Simulation summary

| Formula | System | Method | Remark | Result |
|---|---|---|---|---|
| In-Ga-Zn oxide (amorphous, 3:2:1 metal atomic ratio) | 36 In atoms, defect-free, melt-quenched sample 8 | r²SCAN with semicore states | such values missed their lab check, which had only other elements; a learned potential made the glass | mean size of the quadrupole coupling C_Q of ¹¹⁵In (over all) 240 MHz; mean size of the quadrupole coupling C_Q of ¹¹⁵In (over the 14 bonded to 5 O) 248 MHz; mean size of the quadrupole coupling C_Q of ¹¹⁵In (over the 21 bonded to 6 O) 224 MHz |
| amorphous In-Ga oxide (In:Ga = 1:5) | 12 In atoms, defect-free, quenched sample 4 | r²SCAN with semicore states | such values missed their lab check, which had only other elements; a learned potential made the glass | mean size of the quadrupole coupling C_Q of ¹¹⁵In (over all) 193 MHz; mean size of the quadrupole coupling C_Q of ¹¹⁵In (over the 4 bonded to 5 O) 180 MHz; mean size of the quadrupole coupling C_Q of ¹¹⁵In (over the 8 bonded to 6 O) 199 MHz |
| amorphous In-Zn-O with In:Zn = 1:5 | non-defective | HSE06 on r²SCAN geometries | such values missed their lab check, which had only other elements; a learned potential made the glass | mean size of the quadrupole coupling C_Q of ¹¹⁵In (mean over 6 quenched samples) 193 MHz; mean size of the quadrupole coupling C_Q of ¹¹⁵In (lowest of 6 quenched samples) 150 MHz; mean size of the quadrupole coupling C_Q of ¹¹⁵In (highest of 6 quenched samples) 222 MHz; scatter (1σ) of the mean size of the quadrupole coupling C_Q of ¹¹⁵In (over 6 quenched samples) 25 MHz |
| amorphous In-Zn oxide (In:Zn = 2:1) | 48 In atoms, defect-free, quenched sample 7 | LAK on r²SCAN geometries | such values missed their lab check, which had only other elements; a learned potential made the glass | mean size of the quadrupole coupling C_Q of ¹¹⁵In (over all) 190 MHz; mean size of the quadrupole coupling C_Q of ¹¹⁵In (over the 4 bonded to 4 O) 220 MHz; mean size of the quadrupole coupling C_Q of ¹¹⁵In (over the 21 bonded to 5 O) 182 MHz; mean size of the quadrupole coupling C_Q of ¹¹⁵In (over the 23 bonded to 6 O) 192 MHz |